First-principles data

r2SCAN+rVV10 run on cubic Na3SbSe4 (I-43m) finished: electron effective mass in the lightest direction = 0.59 m0, electron effective mass in the heaviest direction = 0.59 m0, conduction-band density of states effective mass = 0.56 m0, vertical energy gap from the conduction band edge to the next band up = 2.17 eV, smallest splitting between the lowest and next conduction bands near the conduction band minimum = 2.06 eV, hole effective mass in the lightest direction = 1.22 m0
r²SCAN run on MgIn (P4/mmm) finished: E_form = -0.14 eV/atom
rev-vdW-DF2 run on Hf2SeBr5 (Cm) finished: E_form = -1.30 eV/atom
r²SCAN run on MgNi6ZnN2 (Fm-3m) finished: E_form = -0.18 eV/atom